Calculated properties

formula; symmetry; theory; remark; formation energy from the elements [eV/atom]; experimental value
AuInO2; P3m1; r²SCAN; doubtful: it includes the strain energy of another functional's geometry; -0.56; -
NiAs-type FeTe; -; MACE-MPA-0 (machine-learned potential); doubtful: it includes the strain energy of another functional's geometry; 0.04; -
Ga1 Si1 Y1; No. 189; GGA-PBEsol; -; -0.54; -
Ag1 Au2 Cl8 Li1; No. 2; SevenNet-0+D3(BJ) (machine-learned potential); -; -0.71; -
LuGa3O6; Cm; GGA-PBEsol; doubtful: it includes the strain energy of another functional's geometry; -2.20; -
La5 O9 Y1; No. 146; GGA-PBEsol; doubtful: it includes the strain energy of another functional's geometry; -3.49; -
TiZrO4; Pc; GGA-PBEsol; -; -3.35; TiZrO4 (Pbcn): formation enthalpy -2024.1 kJ/mol, or -3.4964 eV/atom (298 K)
Hf2 O6 Sn1 Sr1; No. 123; GGA-PBEsol; -; -3.00; -
Au1 Pd3; No. 166; PET-OMAD-S (machine-learned potential); -; -0.02; -
Hf1 N4 Ta1 Ti2; No. 156; PET-OMAD-S (machine-learned potential); -; -1.74; -
Mo1 S4 Sn1; No. 10; rev-vdW-DF2; -; -0.55; -
Sr2Cr2Ti4O13; C2/m; PBE+U; -; -3.25; -
Mg1 Te3 Zn2; No. 156; PBE+D3; doubtful: it includes the strain energy of another functional's geometry; -0.55; -
Mo1 Si4 Ti2 Zr1; No. 25; PW91; doubtful: it includes the strain energy of another functional's geometry; -0.39; -
Fe2 Gd3 Pt5 Sb4; No. 12; PBE+U; -; -0.69; -
Ba1 K1 Nb1 O6 Sn1; No. 216; DFT-LDA; doubtful: it includes the strain energy of another functional's geometry; -2.76; -